Relaxed structures from a DFT study of interstitial Ni at the perfect screw dislocation in GaAs (F-43m)

They can include metastable forms and reference structures, such as a clean host or a free molecule. Learned potentials proposed many of the starting structures, and made any amorphous part.

The defect in the dipole's cell (As288Ga288Ni, charge +1, net moment 1 μB), relaxed in r2SCAN:
577
Lattice="21.2493 -19.6576 2.0034 20.655 19.6576 -2.0062 0 0 16.0337" pbc="T T T"
Ga 30.089 10.255 -0.945
Ga 13.84 6.887 -0.678
As 13.843 9.342 -0.748
As 27.765 9.473 -0.744
As 25.452 6.182 -0.556
Ga 16.155 10.178 -0.601
Ga 23.12 10.261 -0.565
As 16.152 12.636 -0.569
Ga 25.427 13.56 -0.589
As 18.509 6.123 -0.505
Ga 20.818 6.964 -0.486
As 20.808 9.42 -0.529
As 23.113 12.718 -0.506
Ga 18.461 13.476 -0.478
Ga 18.54 3.671 -0.36
As 18.438 15.932 -0.333
Ga 20.74 16.783 -0.299
Ga 40.735 0.401 0.019
As 20.664 19.232 -0.036
Ga 5.791 0.484 0.111
Ga 29.99 0.55 0.309
As 25.698 -3.657 0.387
Ga 14.123 -2.953 0.384
As 5.691 2.923 0.383
Ga 35.964 3.623 0.437
Ga 28.011 -2.811 0.471
As 33.665 2.736 0.623
Ga 8.006 3.696 0.619
As 11.853 -3.877 0.697
As 8.011 6.161 0.732
As 30.403 -6.948 0.837
Ga 11.806 -6.29 0.782
Ga 31.265 6.973 0.934
As 10.336 9.399 0.982
As 31.281 9.428 1.003
As 9.453 -6.954 1.132
Ga 10.331 6.938 1.062
Ga 32.71 -6.149 1.196
As 28.926 6.26 1.232
Ga 12.666 10.171 1.207
As 32.695 -3.662 1.288
As 12.729 2.784 1.33
Ga 28.927 3.839 1.313
Ga 26.606 10.286 1.303
As 15.017 6.09 1.373
As 17.323 9.378 1.422
As 24.29 9.456 1.426
As 26.612 12.746 1.37
Ga 14.98 13.445 1.422
Ga 7.04 -2.765 1.53
Ga 15.032 3.632 1.52
As 21.985 6.155 1.528
Ga 17.331 6.922 1.474
Ga 24.293 7.001 1.456
Ga 19.635 10.216 1.474
As 19.624 12.672 1.521
Ga 21.934 13.514 1.522
As 4.739 -3.639 1.585
Ga 35.028 -2.927 1.574
As 26.649 2.906 1.585
As 10.713 -0.567 1.661
As 19.71 2.85 1.681
Ga 22.011 3.7 1.667
As 21.9 15.966 1.677
As 34.888 -0.48 1.89
Ga 12.947 0.369 1.919
Ga 26.602 0.437 1.898
As 17.504 -0.453 2.024
As 24.336 -0.398 1.982
Ga 2.287 0.439 2.001
Ga 19.796 0.404 1.97
Ga 37.215 0.376 1.996
As 6.96 -0.331 2.094
As 20.015 -16.807 2.292
Ga 22.319 -15.952 2.306
As 22.196 -3.692 2.288
Ga 17.572 -2.903 2.275
Ga 24.496 -2.837 2.325
As 22.288 -13.499 2.443
As 19.923 -6.987 2.443
Ga 22.234 -6.144 2.446
As 15.271 -3.75 2.405
As 37.168 2.817 2.379
Ga 4.539 3.731 2.406
Ga 17.626 -12.736 2.493
Ga 24.601 -12.661 2.516
As 17.621 -10.281 2.547
As 24.595 -10.203 2.547
Ga 19.937 -9.441 2.493
Ga 15.28 -6.202 2.543
As 15.307 -13.575 2.607
As 26.91 -6.906 2.605
As 29.265 -3.63 2.609
Ga 10.61 -2.91 2.617
Ga 26.909 -9.361 2.679
As 9.178 3.013 2.721
Ga 12.953 -9.457 2.784
As 12.966 -7.014 2.784
Ga 29.241 -6.101 2.783
Ga 32.465 3.644 2.759
As 32.47 6.109 2.849
Ga 30.02 0.605 2.914
Ga 9.077 0.609 3.068
As 11.524 6.107 3.135
Ga 30.101 10.259 3.057
As 33.918 -7.035 3.194
Ga 8.282 -6.09 3.2
Ga 11.527 3.64 3.23
As 30.12 3.01 3.258
Ga 13.841 6.916 3.335
Ga 27.768 7.018 3.288
As 13.831 9.377 3.265
As 27.776 9.471 3.28
As 8.312 -3.623 3.368
Ga 31.561 -2.92 3.353
Ga 16.151 10.187 3.408
Ga 23.116 10.254 3.445
As 16.144 12.643 3.44
Ga 25.422 13.552 3.413
As 18.501 6.112 3.503
As 25.458 6.19 3.454
Ga 20.811 6.957 3.521
As 20.804 9.413 3.478
As 23.11 12.709 3.501
Ga 18.455 13.479 3.532
As 36.221 -3.757 3.556
Ga 3.545 -2.833 3.648
As 16.218 2.81 3.585
Ga 18.529 3.657 3.65
Ga 25.477 3.736 3.571
Ga 38.521 -2.906 3.688
As 23.179 2.888 3.691
As 18.429 15.935 3.675
Ga 20.73 16.788 3.713
As 38.457 -0.452 3.936
As 27.905 -0.337 3.878
As 3.389 -0.395 3.987
As 20.959 -0.424 3.998
Ga 16.265 0.371 3.967
Ga 23.235 0.439 3.969
Ga 33.895 0.365 4.041
Ga 40.751 0.402 3.994
As 20.643 19.238 3.984
As 13.937 -0.482 4.07
Ga 5.657 0.439 4.074
As 23.485 -16.771 4.286
Ga 18.828 -15.997 4.323
As 18.738 -3.726 4.294
Ga 21.037 -2.872 4.263
As 31.664 -0.573 4.307
Ga 18.763 -6.178 4.441
As 25.69 -3.64 4.391
Ga 14.078 -2.925 4.391
Ga 27.991 -2.773 4.445
As 5.714 2.907 4.392
As 18.804 -13.541 4.469
As 25.765 -13.474 4.526
Ga 21.119 -12.695 4.454
As 21.107 -10.24 4.498
Ga 23.423 -9.399 4.534
As 16.453 -7.019 4.531
As 23.411 -6.942 4.475
Ga 35.984 3.633 4.452
Ga 16.456 -9.471 4.569
Ga 25.727 -6.1 4.564
As 33.681 2.779 4.645
Ga 14.136 -12.752 4.653
Ga 28.078 -12.655 4.698
As 14.143 -10.303 4.724
As 28.077 -10.203 4.705
As 11.743 -3.656 4.684
Ga 8.001 3.833 4.679
Ga 11.754 -6.138 4.783
As 7.989 6.255 4.756
Ga 30.403 -9.426 4.935
As 30.41 -6.971 4.85
Ga 31.271 6.944 4.912
As 10.339 9.411 4.992
As 31.285 9.403 4.998
As 9.447 -6.938 5.147
Ga 10.335 6.953 5.069
Ga 32.762 -6.304 5.194
As 28.954 6.165 5.246
As 32.804 -3.888 5.271
Ga 12.665 10.179 5.251
Ga 26.597 10.294 5.307
As 12.722 2.733 5.369
Ga 28.945 3.699 5.353
As 15.011 6.072 5.378
As 17.321 9.374 5.427
As 24.287 9.451 5.435
As 26.596 12.744 5.381
Ga 14.981 13.437 5.445
Ga 7.06 -2.809 5.506
Ga 15.029 3.607 5.537
As 21.981 6.157 5.535
Ga 17.326 6.915 5.483
Ga 24.289 6.995 5.464
Ga 19.635 10.215 5.481
As 19.628 12.673 5.526
Ga 21.939 13.519 5.527
As 4.745 -3.654 5.586
Ga 35.074 -2.967 5.576
As 26.635 2.923 5.59
Ga 9.042 0.555 5.674
As 19.708 2.85 5.687
Ga 22.009 3.704 5.672
As 21.912 15.974 5.678
As 35.146 -0.516 5.909
Ga 19.779 0.401 5.947
Ga 26.737 0.483 5.86
As 17.498 -0.461 5.971
As 6.834 -0.389 6.026
As 24.435 -0.381 5.987
Ga 2.283 0.438 6.045
Ga 37.384 0.375 6.006
Ga 12.851 0.328 6.134
As 20.009 -16.809 6.289
Ga 22.313 -15.959 6.306
As 22.209 -3.682 6.303
Ga 17.561 -2.908 6.269
Ga 24.512 -2.824 6.341
As 22.291 -13.504 6.446
As 15.262 -3.76 6.386
As 37.196 2.811 6.384
Ga 4.537 3.73 6.385
Ga 17.635 -12.73 6.496
Ga 24.603 -12.663 6.524
Ga 19.94 -9.435 6.503
As 19.929 -6.98 6.456
Ga 15.276 -6.212 6.536
Ga 22.241 -6.137 6.457
As 15.321 -13.568 6.606
As 17.626 -10.275 6.557
As 24.591 -10.209 6.553
As 26.899 -6.93 6.606
As 29.221 -3.658 6.585
Ga 12.955 -9.476 6.742
Ga 26.909 -9.388 6.68
As 12.957 -7.024 6.726
As 9.173 2.869 6.653
Ga 29.219 -6.116 6.779
Ga 10.608 -3.013 6.832
Ga 32.424 3.626 6.775
As 32.473 6.091 6.84
As 31.641 -0.6 6.894
As 10.696 -0.589 7.087
As 11.508 6.1 7.138
Ga 30.103 10.229 7.058
Ga 8.264 -6.106 7.22
Ga 31.559 -3.027 7.156
Ga 11.482 3.638 7.205
As 33.913 -7.026 7.264
As 30.118 2.867 7.332
Ga 13.839 6.887 7.34
Ga 27.76 7.023 7.254
As 13.843 9.341 7.27
As 27.772 9.468 7.27
As 8.27 -3.65 7.409
Ga 16.155 10.175 7.419
Ga 25.426 13.561 7.428
As 18.508 6.123 7.512
As 25.459 6.181 7.458
Ga 20.817 6.965 7.531
As 20.807 9.42 7.488
Ga 23.119 10.262 7.452
As 16.153 12.631 7.452
As 23.111 12.719 7.511
Ga 18.462 13.471 7.541
As 36.219 -3.768 7.59
Ga 3.561 -2.825 7.65
As 16.241 2.815 7.601
Ga 25.48 3.727 7.605
Ga 38.52 -2.921 7.708
As 23.175 2.888 7.697
Ga 18.539 3.671 7.657
As 18.441 15.926 7.685
Ga 20.741 16.781 7.718
Ga 33.802 0.299 7.821
Ga 23.227 0.437 7.942
As 38.466 -0.474 7.995
As 3.488 -0.381 8.001
As 20.932 -0.42 7.991
As 27.782 -0.392 7.962
Ga 16.428 0.38 7.971
Ga 40.745 0.396 8.031
As 20.667 19.231 7.98
As 14.187 -0.506 8.058
Ga 5.792 0.484 8.128
As 23.48 -16.768 8.293
Ga 18.842 -15.99 8.33
As 18.723 -3.72 8.299
Ga 21.024 -2.868 8.266
Ga 29.989 0.551 8.307
Ga 18.754 -6.174 8.448
As 25.698 -3.657 8.403
Ga 14.122 -2.955 8.4
As 5.691 2.923 8.399
Ga 35.98 3.608 8.445
As 18.818 -13.538 8.469
As 25.768 -13.472 8.537
Ga 21.128 -12.694 8.458
As 21.111 -10.241 8.504
Ga 23.425 -9.401 8.543
As 16.441 -7.013 8.539
As 23.412 -6.947 8.484
Ga 28.011 -2.813 8.485
Ga 14.14 -12.74 8.639
Ga 16.449 -9.467 8.573
Ga 25.727 -6.111 8.571
As 33.679 2.704 8.6
Ga 8.007 3.696 8.636
Ga 28.075 -12.632 8.742
As 14.126 -10.282 8.726
As 28.077 -10.183 8.731
As 11.852 -3.882 8.715
As 8.011 6.161 8.749
Ga 11.808 -6.297 8.795
Ga 30.41 -9.414 8.947
As 30.403 -6.949 8.853
Ga 31.267 6.932 8.87
As 10.336 9.399 8.999
As 31.293 9.395 9.017
As 9.459 -6.973 9.147
Ga 10.331 6.938 9.08
Ga 32.71 -6.154 9.212
As 28.93 6.25 9.239
Ga 12.666 10.17 9.225
As 32.696 -3.667 9.303
As 12.728 2.783 9.347
Ga 28.948 3.83 9.305
Ga 26.608 10.283 9.314
As 15.017 6.09 9.391
As 17.323 9.377 9.441
As 24.292 9.455 9.44
As 26.613 12.743 9.384
Ga 14.98 13.444 9.441
Ga 7.039 -2.765 9.547
Ga 15.031 3.632 9.538
As 21.987 6.155 9.543
Ga 17.33 6.921 9.492
Ga 24.295 7 9.468
Ga 19.635 10.216 9.492
As 19.624 12.671 9.541
Ga 21.933 13.514 9.54
As 4.738 -3.638 9.603
Ga 35.034 -2.951 9.584
As 26.664 2.904 9.6
As 10.713 -0.568 9.679
As 19.71 2.85 9.698
Ga 22.011 3.7 9.684
As 21.899 15.966 9.696
As 34.911 -0.498 9.877
Ga 12.947 0.368 9.936
Ga 26.604 0.435 9.914
As 17.503 -0.454 10.041
As 24.338 -0.398 9.999
Ga 37.244 0.344 9.995
Ga 2.289 0.438 10.018
Ga 19.796 0.403 9.987
As 6.959 -0.331 10.112
As 20.023 -16.811 10.293
Ga 22.324 -15.953 10.317
As 22.197 -3.692 10.304
Ga 17.571 -2.905 10.292
Ga 24.497 -2.837 10.341
As 15.269 -3.754 10.422
As 37.207 2.782 10.364
Ga 4.54 3.732 10.421
As 22.291 -13.499 10.455
Ga 17.641 -12.735 10.489
Ga 24.603 -12.66 10.532
Ga 19.94 -9.441 10.507
As 19.924 -6.987 10.459
Ga 22.235 -6.143 10.462
As 15.325 -13.58 10.585
As 17.624 -10.282 10.558
As 24.595 -10.203 10.563
As 26.911 -6.905 10.622
Ga 15.28 -6.207 10.557
As 29.264 -3.629 10.625
Ga 10.61 -2.913 10.633
Ga 26.909 -9.361 10.696
As 9.177 3.013 10.738
Ga 32.479 3.526 10.72
Ga 12.961 -9.478 10.778
As 12.968 -7.029 10.796
Ga 29.242 -6.101 10.8
Ga 30.022 0.604 10.912
As 32.42 6.164 10.893
Ga 9.077 0.609 11.085
Ga 30.1 10.252 11.066
As 33.918 -7.034 11.212
Ga 8.284 -6.096 11.21
Ga 11.526 3.64 11.247
As 11.524 6.107 11.152
As 30.134 3.018 11.27
Ga 27.769 7.016 11.301
As 13.831 9.378 11.282
As 27.775 9.469 11.293
As 8.313 -3.627 11.382
Ga 31.56 -2.922 11.367
Ga 13.841 6.916 11.352
Ga 16.151 10.188 11.427
Ga 25.423 13.551 11.428
As 18.502 6.111 11.52
As 25.46 6.188 11.466
Ga 20.812 6.957 11.537
As 20.805 9.412 11.495
Ga 23.117 10.254 11.46
As 16.143 12.645 11.46
As 23.111 12.709 11.517
As 36.221 -3.756 11.577
As 16.218 2.809 11.601
Ga 25.485 3.734 11.584
Ga 18.455 13.48 11.552
Ga 38.524 -2.914 11.707
Ga 3.544 -2.833 11.666
As 23.184 2.888 11.706
Ga 18.528 3.656 11.666
As 18.427 15.937 11.699
Ga 20.729 16.788 11.732
As 27.91 -0.332 11.894
Ni 34.148 4.915 11.862
As 38.463 -0.46 11.956
As 3.388 -0.394 12.006
As 20.96 -0.424 12.015
Ga 33.904 0.309 12.008
Ga 16.265 0.371 11.984
Ga 23.237 0.439 11.985
Ga 40.757 0.396 12.012
As 20.64 19.237 12.008
As 13.937 -0.484 12.087
Ga 5.655 0.44 12.092
As 23.487 -16.771 12.3
Ga 18.859 -16.012 12.33
As 18.738 -3.726 12.311
Ga 21.039 -2.872 12.28
As 31.659 -0.567 12.322
As 25.692 -3.638 12.407
Ga 14.078 -2.927 12.407
As 5.713 2.908 12.41
Ga 36.054 3.529 12.438
As 18.814 -13.554 12.465
As 25.765 -13.473 12.543
Ga 21.129 -12.695 12.47
As 21.107 -10.24 12.514
As 16.455 -7.018 12.548
As 23.412 -6.941 12.491
Ga 18.766 -6.178 12.457
Ga 27.995 -2.77 12.463
Ga 14.155 -12.707 12.592
Ga 16.471 -9.47 12.581
Ga 23.425 -9.398 12.551
Ga 25.728 -6.098 12.581
Ga 28.079 -12.654 12.715
As 28.078 -10.201 12.722
As 11.744 -3.662 12.699
Ga 8.001 3.833 12.696
As 14.148 -10.281 12.75
Ga 11.755 -6.145 12.795
As 33.67 2.746 12.757
As 7.99 6.255 12.773
As 30.411 -6.968 12.868
Ga 30.404 -9.424 12.952
Ga 31.235 6.984 12.975
As 10.339 9.412 13.009
As 31.269 9.432 13.028
Ga 10.336 6.954 13.086
As 9.448 -6.944 13.157
Ga 32.762 -6.3 13.211
As 32.802 -3.88 13.29
As 28.935 6.171 13.273
Ga 12.665 10.182 13.267
Ga 26.596 10.293 13.323
As 12.721 2.733 13.385
Ga 28.953 3.708 13.385
As 15.012 6.072 13.394
As 17.322 9.374 13.443
As 24.287 9.45 13.45
As 26.597 12.743 13.396
Ga 7.059 -2.808 13.52
As 21.982 6.156 13.55
Ga 17.326 6.915 13.499
Ga 24.29 6.994 13.479
Ga 19.636 10.215 13.498
As 19.629 12.673 13.544
Ga 14.978 13.448 13.46
Ga 21.94 13.518 13.544
As 4.745 -3.655 13.602
Ga 35.07 -2.953 13.593
As 26.641 2.924 13.605
Ga 15.029 3.607 13.553
Ga 9.041 0.556 13.691
As 19.709 2.85 13.702
Ga 22.011 3.703 13.687
As 21.912 15.974 13.696
As 35.136 -0.487 13.931
Ga 26.741 0.483 13.879
As 17.498 -0.461 13.988
As 6.833 -0.388 14.042
As 24.438 -0.38 14.003
Ga 19.779 0.401 13.963
Ga 37.385 0.377 14.02
Ga 2.281 0.438 14.064
Ga 12.852 0.328 14.15
As 20.019 -16.813 14.308
Ga 22.322 -15.959 14.324
As 22.21 -3.683 14.32
Ga 17.562 -2.908 14.286
As 15.262 -3.76 14.402
Ga 24.513 -2.824 14.358
As 37.213 2.823 14.419
Ga 4.536 3.73 14.404
As 22.291 -13.505 14.466
Ga 17.689 -12.738 14.498
Ga 24.604 -12.662 14.542
Ga 19.943 -9.439 14.522
As 19.927 -6.983 14.473
Ga 22.242 -6.139 14.474
As 17.621 -10.281 14.577
As 24.592 -10.208 14.571
As 26.901 -6.928 14.624
Ga 15.278 -6.212 14.554
As 29.223 -3.652 14.604
As 15.315 -13.513 14.68
Ga 26.911 -9.386 14.698
As 12.957 -7.019 14.744
As 9.172 2.869 14.67
Ga 12.945 -9.47 14.776
Ga 29.221 -6.112 14.797
Ga 10.608 -3.014 14.846
As 31.646 -0.585 14.918
Ga 32.385 3.672 14.872
As 32.437 6.132 14.895
As 10.696 -0.589 15.101
Ga 8.263 -6.104 15.232
Ga 31.56 -3.015 15.176
Ga 11.482 3.638 15.222
As 11.509 6.101 15.155
As 33.911 -7.021 15.281
Ga 27.751 7.028 15.287
As 8.27 -3.648 15.421
As 30.096 2.873 15.375
As 36.211 -3.751 15.611
As 16.242 2.815 15.617
Ga 25.478 3.728 15.621
Ga 38.512 -2.907 15.728
Ga 3.561 -2.825 15.666
As 23.174 2.888 15.711
Ga 33.796 0.333 15.864
As 38.449 -0.456 16.026
As 3.488 -0.382 16.019
As 20.933 -0.42 16.007
As 27.783 -0.389 15.982
Ga 16.429 0.38 15.988
Ga 23.227 0.437 15.958
As 14.188 -0.504 16.074
As 23.479 -16.769 16.315
Ga 18.862 -15.989 16.35
As 18.723 -3.72 16.316
Ga 21.025 -2.868 16.283
As 18.814 -13.539 16.501
Ga 21.128 -12.692 16.479
As 21.112 -10.24 16.524
As 23.412 -6.947 16.502
Ga 18.755 -6.174 16.466
As 25.767 -13.472 16.555
Ga 16.448 -9.467 16.599
Ga 23.426 -9.4 16.561
As 16.442 -7.012 16.557
Ga 25.727 -6.111 16.589
Ga 14.104 -12.708 16.723
As 28.078 -10.182 16.748
Ga 28.075 -12.632 16.759
As 14.117 -10.256 16.762
Ga 30.41 -9.413 16.964
